Simulation summary

Q: What does LAK on r²SCAN geometries give for an O atom (bonded to 1 In and 2 Ga; 2.79 Å from the defect) at an O vacancy holding one H (charge -1; as H on metal; the missing O was bonded to 2 Ga and 1 Zn; nearest metals Ga at 1.8 Å, Zn at 2.0 Å, Ga at 2.8 Å, Zn at 3.1 Å and Zn at 3.6 Å) in amorphous InGaZnO4 of low density (5.24 g/cm³) (remark: such values missed their lab check; a learned potential made the glass; it may ionize in a larger cell; metals trap two of the electrons, and in HSE06 such forms are almost never as stable as charge +1)?
A: The quadrupole coupling C_Q of ¹⁷O is 4.68 MHz.